N$_{2}$ dissociation (N$_{2}$* → 2 N*) on Rh(211) with 9.4 preadsorbed NH per nm² (cell cross-section 1.07 nm^2) was studied in rev-vdW-DF2 (remark: this method missed its lab check on clean surfaces' barriers; the layer rearranges into a higher form than its reference, and a lower one may exist; the barrier may be too high, as the path starts above the reactants' lowest state), where its reverse barrier height, E$_{b}$,rev, from products at infinite separation on the surface equals 0.77 eV.

Within r2SCAN on HSE06 geometries, As on N's site next to B on Ga's site in wurtzite GaN (P63mc) (charge +1, spin 1/2, about Cs symmetry, nucleus: B with 3 N at 1.57 Å and 1 As at 2.22 Å, part of the defect, 2.22 Å from the atom with the most spin) (remark: in a test radical the isotropic part was over 25% off the all-electron value) is found to have an a$_{iso}$(¹¹B) of -17.3 MHz and a ¹¹B anisotropic hyperfine constant b (A∥ = a + 2b) of 4.53 MHz.

Within r2SCAN+rVV10, the band of the Si-O stretch of OH bonded to Hf and Si (one mode per cell) at the reacting site after the step O-HfCl3* + MeOH → O-HfCl2(OMe)* + HCl (earlier: HfCl4 binds at O-H and loses Cl as HCl) on OH-terminated α-cristobalite SiO$_{2}$(101) with 4.9 single Si-OH groups per nm² (supercell cross-section 1.6 nm²) (remark: not checked against measurements; the product may have lower forms) is found to have an IR band intensity per simulation cell (electric field along the surface normal) of 59 km/mol.

Within r2SCAN on HSE06 geometries, the lithium–zirconium complex (Li$_{\mathrm{Ga}}$–Zr$_{\mathrm{Ga}}$) in beta-Ga$_{2}$O$_{3}$ (charge +1, spin 1, on the Ga site with 4 O at a mean 1.84 Å and the Ga site with 6 O at a mean 2.00 Å, about C1 symmetry, nucleus: Ga with 6 O at 1.93 to 2.06 Å, 2.01 Å from the atom with the most spin) (remark: the isotropic part lacks core polarization; in a test radical the isotropic part was over 25% off the all-electron value) is found to have an A$_{iso}$(⁶⁹Ga) of -34.9 MHz and a ⁶⁹Ga anisotropic hyperfine parameter b (A∥ = a + 2b) of -0.58 MHz.

Within HSE06+D3(BJ), interstitial oxygen close to the interface of a-Al$_{2}$O$_{3}$ on 1L MoS$_{2}$ (2.1 Å into amorphous Al$_{2}$O$_{3}$ from interface 1, bonded to 1 Al + 1 O at charge +2 and to 2 Al + 1 H at charge -2) (remark: one site in one model; the defect moves or rebonds away from this site; this method missed its lab check) is found to have an E$_{t}$ − E$_{V}$ (0/-2, ML MoS$_{2}$) of 1.15 eV, a depth of the (0/-2) trap level below the conduction band edge of monolayer MoS$_{2}$ of 0.97 eV, a (0/-2) charge transition level above the VBM of amorphous Al$_{2}$O$_{3}$ of 1.79 eV and an E$_{CBM}$(a-Al$_{2}$O$_{3}$) − ε(0/-2) of 3.65 eV.

Gold at an interstitial site (Au$_{\mathrm{i}}$) in stibnite Sb$_{2}$S$_{3}$ (Pnma) was studied in DD-RSH-CAM, where its shortest Au–S separation, defect charge +3 equals 2.31 Å, its shortest Au–S separation, defect charge +1 equals 2.29 Å and its shortest Au–S separation, defect charge -1 equals 2.56 Å.

Within harmonic transition-state theory on optB88-vdW//rev-vdW-DF2, SiH$_{2}$Cl$_{2}$* dissociation into SiH$_{2}$Cl* and Cl* on Si-terminated Mo$_{3}$Si(110) with 14.8 preadsorbed F atoms per nm² (cell cross-section 1.35 nm^2) (remark: the same calculation in rev-vdW-DF2 missed its lab check on clean surfaces' barriers; the layer has a lower arrangement that the search missed; the surface itself rearranges; counts from the reactant's rearranged layer; the top may be too high, as its layer is in a higher form than the reactant's; may include a further rebuilding of the surface) is found to have a common logarithm of the reaction probability per surface collision from the gas phase at 300 °C, layer blocking not included of -22.0.

Within r2SCAN+rVV10, hydroxylated m-ZrO$_{2}$(001) (7.5 bridging OH nm⁻²) after exchange of 5.6 OH nm⁻² for Cl (1.07 nm^2 surface supercell) (remark: from a provisional projection) is found to have a mean ICOHP per Cl–Zr bond, added Cl with 2 Zr neighbours of -2.98 eV and a mean ICOBI per Cl–Zr bond, added Cl with 2 Zr neighbors of 0.47.